First-principles data

We ran r2SCAN+U on MgCoSiO4 (Pnma) and found that its isochoric specific heat capacity (298 K) is 0.689 J g⁻¹ K⁻¹.